compound & space group & case & method & remark & strain perpendicular to the (001) plane [%] \\
\hline
SrAgNiAs2 & I-4m2 & +2% biaxial strain in the (001) plane & PBEsol & - & -2.260 \\
Co6ZnGeC2 & #123 & (001) in-plane biaxial strain of +1.6% & LDA & - & -1.003 \\
RuNiGe2 & P4/mmm & +3% biaxial strain in the (001) plane & PBE & - & -3.197 \\
CoAl3 & #123 & (001) in-plane biaxial strain of +0.8% & r²SCAN & - & -0.822 \\
MgPb & P4/mmm & +2.4% biaxial strain in the (001) plane & PBE & - & -4.530 \\
BaSrBi & I4/mmm & +1% biaxial strain in the (001) plane & PBEsol & - & -0.489 \\
Hf3NbO8 & #115 & (001) in-plane biaxial strain of +2% & PBE & - & -0.852 \\
super-tetragonal BiFeO3 & - & (001) in-plane biaxial strain of +0.8% & rev-vdW-DF2 & - & -1.035 \\
PdAs2 & I4/mmm & +1.2% biaxial strain in the (001) plane & PBE+D3(BJ) & - & -1.397 \\
Mg2PbSn2S5 & I4/mmm & -1% biaxial strain in the (001) plane & PBE & - & 0.272 \\
chalcopyrite MgSiN2 & - & (001) in-plane biaxial strain of -1.2% & r²SCAN & - & 1.794 \\
SnGeO2 & P4/nmm & -0.75% biaxial strain in the (001) plane & rVV10 & - & 0.564 \\
defect chalcopyrite CdGa2Te4 & - & (001) in-plane biaxial strain of +1.2% & PBEsol & - & -1.289 \\
AlPO4 & I-4 & -1.5% biaxial strain in the (001) plane & r²SCAN & - & 0.687 \\
Pb2FeTaO6 & #123 & (001) in-plane biaxial strain of +1.6% & PBEsol & not the ground state & -1.931 \\
rutile TiO2 & #136 & (001) in-plane biaxial strain of -2% & PBEsol & - & 1.447 \\
PbZrO3 & #99 & (001) in-plane biaxial strain of -1% & PBEsol & - & 1.192 \\
V6PtPd & #123 & (001) in-plane biaxial strain of +0.5% & PBE & - & -0.723 \\
Gd2CuO4 & I4/mmm & -3% biaxial strain in the (001) plane & PBE & - & 1.632 \\
La2WO6 & #121 & (001) in-plane biaxial strain of -1% & PBEsol & - & 1.012 \\
Ba2ZrTiO6 & #123 & (001) in-plane biaxial strain of -1.5% & PBE & - & 0.996 \\
Ti3Pt2NiGe3 & I-4m2 & +1.2% biaxial strain in the (001) plane & r²SCAN & - & -1.272 \\
Fe5Co4Ni & #123 & (001) in-plane biaxial strain of +1% & PBEsol & - & -1.309 \\
D022 VAl3 & - & (001) in-plane biaxial strain of +3.6% & r²SCAN & - & -1.389 \\